Formula & Space group & Case & Functional & Remark & Cleavage energy E_cl [J m-2] \\
\hline
monoclinic CuGeO3 (copper germanate) & C2/m & two-dimensional structure, layer number N = 1 & rVV10 & not the ground state & 0.49 \\
monoclinic ZrSnS2Te2 & Pm & two-dimensional structure, 2-layer slab & rVV10 & doubtful & 0.36 \\
MgSn3O4 & I4mm & sheet, 2 layers & rev-vdW-DF2 & - & 0.80 \\
monoclinic NbCo2Te3 & P2_1/m & two-dimensional structure, layer number N = 1 & r2SCAN+rVV10 & - & 0.38 \\
monoclinic MgSn4ZnO6 & Cm & two-dimensional structure, 2-layer slab & HSE06+D3 & - & 0.30 \\
monoclinic In3GaSe3S & Pm & two-dimensional structure, layer number N = 1 & r2SCAN+D3(BJ) & - & 0.26 \\
CdAt2 & P-3m1 & sheet, 2 layers & r2SCAN+D3(BJ) & - & 0.22 \\
Zr2TaSe6 & R-3 & sheet, 1 layer & r2SCAN+rVV10+SOC & - & 0.34 \\